Simulation summary

compound  space group  theory  result  experiment
NbNi₂Pt₆  #12  r2SCAN meta-GGA  maximum spin moment within an atomic sphere 0.62 μ_B  -
K₂MnSnBr₆  #148  r2SCAN+U+rVV10  maximum spin moment within an atomic sphere 4.54 μ_B  -
NaCrF4  P21/c  r2SCAN+U  maximum spin moment within an atomic sphere 2.35 μ_B; avg. spin splitting (VBM − 1 eV to VBM) 0.006 eV; average spin splitting in the lowest 1 eV of unoccupied states 0.007 eV; energy change from the most favourable altermagnetic order to the most favourable competing order 0.0 meV per magnetic atom  -
potassium hexafluoroosmate(V)  #148  r2SCAN meta-GGA  maximum spin moment within an atomic sphere 1.42 μ_B  -
K2NaAgF6  Fm-3m  r2SCAN meta-GGA  maximum spin moment within an atomic sphere 0.97 μ_B  -
Mn2Pd8Si  Immm  r2SCAN meta-GGA  maximum spin moment within an atomic sphere 4.17 μ_B  -
BaSr₂NbO₅  #71  r2SCAN meta-GGA  maximum spin moment within an atomic sphere 0.35 μ_B  -
HfZr₂FeRh₂Al₃  #38  r2SCAN meta-GGA  maximum spin moment within an atomic sphere 1.99 μ_B  -
CoZn₃  #139  r2SCAN meta-GGA  maximum spin moment within an atomic sphere 1.36 μ_B  -
KNa₂NiO₂  #139  r2SCAN meta-GGA  maximum spin moment within an atomic sphere 0.80 μ_B  -
CePdZn  #189  r2SCAN meta-GGA  maximum spin moment within an atomic sphere 0.95 μ_B  -
LiTlOsCl₆  #163  r2SCAN+rVV10  maximum spin moment within an atomic sphere 1.16 μ_B  -
NiV₂Te₆  #12  r2SCAN+rVV10  maximum spin moment within an atomic sphere 0.82 μ_B  -
GaVO₂  #12  r2SCAN+U  maximum spin moment within an atomic sphere 1.46 μ_B  -
LaFeB  #129  r2SCAN+rVV10  maximum spin moment within an atomic sphere 1.84 μ_B  -
K4Mn3Cl10  I4/mmm  r2SCAN+U+rVV10  maximum spin moment within an atomic sphere 4.43 μ_B  -
CsBa₂Mn₂F₁₁  #139  r2SCAN+U  maximum spin moment within an atomic sphere 3.29 μ_B  -
CsCl-type MnHg  Pm-3m  r2SCAN meta-GGA  maximum spin moment within an atomic sphere 4.25 μ_B  ordered moment 3.9 μB (for Mn, neutron diffraction)
Zr₄Fe₇Si₆  #229  r2SCAN meta-GGA  maximum spin moment within an atomic sphere 2.44 μ_B  -
Co₂TaS₃  #11  r2SCAN+rVV10  maximum spin moment within an atomic sphere 1.73 μ_B  -
V₂CoIr  #123  r2SCAN meta-GGA  maximum spin moment within an atomic sphere 1.05 μ_B  -
Gd₂SiO₄Te  #57  r2SCAN meta-GGA  maximum spin moment within an atomic sphere 6.91 μ_B; energy change from the most favourable altermagnetic order to the most favourable competing order -0.6 meV per magnetic atom  -
Mg₃VBr₈  #166  r2SCAN+U+rVV10  maximum spin moment within an atomic sphere 2.59 μ_B  -
Zr4Co2Al5  P2/m  r2SCAN meta-GGA  maximum spin moment within an atomic sphere 0.98 μ_B  -